DFT results

1. Cu (copper) in Fm-3m, C_i–Cl_Cu defect pair, 108-site supercell, 2.74 Å apart, sharing no host neighbours, C beside 5 Cu: r2SCAN meta-GGA V_rel(pair) − ΣV_rel(isolated defects) 1.9 Å³, largest shift in position of any host atom 0.31 Å, QTAIM atomic charge q(C) -0.82 e, minimum C-Cu distance 1.86 Å, QTAIM atomic charge q(Cl) -0.60 e, minimum Cl-Cu distance 2.28 Å